DFT results

crystal & symmetry & system & functional & remark & result \\
\hline
Al3Ni & Pnma & hop of a host Al atom into an adjacent Al vacancy, 2.72 Å hop between symmetry-equivalent 8d Al sites, vector (-0.34, 0.11, 0.27) in fractional coordinates & DFT (r2SCAN) & not checked against measurements & energy barrier E_b 0.69 eV \\
amorphous InGaZnO4 (cooled at 3 K/ps) & - & Ga atom (neighbours O at 1.83, 1.85 and 1.90 Å; nearest metal Ga at 3.12 Å; 1.83 Å from the defect) with the most spin in its sphere at an O vacancy (charge +1; the missing O was bonded to 1 Ga and 3 Zn; nearest metals Ga at 1.8 Å, Zn at 2.1 Å, Zn at 2.9 Å, Zn at 3.1 Å and Ga at 3.3 Å) & HSE06 on r²SCAN geometries & not checked against measurements; a learned potential made the glass; it may ionize in a larger cell; this method's Ga and In couplings were 30 to 70% too small in two measured radicals; the isotropic part lacks core polarization; this form is never the stable one in HSE06 & ⁶⁹Ga isotropic HFC constant 2279 MHz; ⁶⁹Ga principal hyperfine coupling (smallest in magnitude) 2203 MHz; intermediate-magnitude ⁶⁹Ga A-tensor principal component 2205 MHz; principal ⁶⁹Ga HFCC (largest in magnitude) 2429 MHz \\